DFT-r2SCAN gives an ordered alloy with Bi on 1 of 8 P sites in InP in F-43m (neutral In8P7Bi cell of symmetry F-43m, in tension along [111], other stresses relaxed) a shortest In–P bond length at peak stress among bonds present in the unstrained crystal of 2.57 Å, a max. In-P interatomic distance at max. stress (zero-strain neighbor list) of 3.02 Å, a shortest In–Bi bond length at peak stress among bonds present in the unstrained crystal of 2.83 Å and a max. In-Bi interatomic distance at max. stress (zero-strain neighbor list) of 3.01 Å.